AsCa₄Si (P4/mmm, tetragonal) by r2SCAN -> mean Ca Bader volume 16.8 Å3, mean Si Bader volume 57.6 Å3, mean As Bader volume 51.0 Å3
CeN₄Th₂ (Pbam, orthorhombic) by r2SCAN -> mean Ce Bader volume 16.6 Å3, mean Th Bader volume 19.2 Å3, mean N Bader volume 15.1 Å3
C14H16AuS6 (P-1) by r²SCAN+rVV10 -> mean Au Bader volume 20.6 Å3, mean C Bader volume 9.4 Å3, mean H Bader volume 6.6 Å3, mean S Bader volume 25.8 Å3
Nb6Mo5Rh (Immm) by r2SCAN -> mean Nb Bader volume 14.7 Å3, mean Mo Bader volume 18.1 Å3, mean Rh Bader volume 19.7 Å3